Simulation summary

HfTi2GeO8 (Pmm2), Bi substituting for Ge, 1 in 4
functional: r2SCAN+D3(BJ)
total magnetization of the cell: 1 μ_B
maximum local spin moment: 0.149 μ_B

1T-PtS2, point defect Re_Pt, sublattice concentration 1/9
functional: r2SCAN-L
total magnetization of the cell: 3.001 μ_B
maximum local spin moment: 2.111 μ_B

KAg2VO4 (I-42m, tetragonal), neutral point defect v_V, 32-site supercell
functional: r2SCAN+rVV10
remark: doubtful: the moment doesn't fit the electron count, so bands are partly filled on this k-mesh
total magnetization of the cell: 3.889 μ_B
maximum local spin moment: 0.696 μ_B

CsIrS2 (P6_3/mmc, hexagonal), point defect As_S, sublattice concentration 1/16
functional: DFT (LDA)
remark: doubtful: the moment doesn't fit the electron count, so bands are partly filled on this k-mesh
total magnetization of the cell: 0.778 μ_B
maximum local spin moment: 0.104 μ_B

InAl4N5 (I-4), Ge substituting for N (next to 3 Al and 1 In), 1 in 20
functional: TASK
total magnetization of the cell: 1 μ_B
maximum local spin moment: 0.327 μ_B

powellite (CaMoO4), point defect Lu_Mo, 12.5% Lu-doped
functional: DFT-PBEsol
total magnetization of the cell: 3 μ_B
maximum local spin moment: 0.515 μ_B

hexagonal BaTiO3, point defect P_O (site 1 of 2), sublattice concentration 1/18
functional: DFT-r2SCAN
remark: doubtful: the moment doesn't fit the electron count, so bands are partly filled on this k-mesh
total magnetization of the cell: 0.760 μ_B
maximum local spin moment: 0.393 μ_B

Ni2SiO4 spinel, point defect Zr_Ni, sublattice concentration 1/16
functional: BEEF-vdW
total magnetization of the cell: 28 μ_B
maximum local spin moment: 1.561 μ_B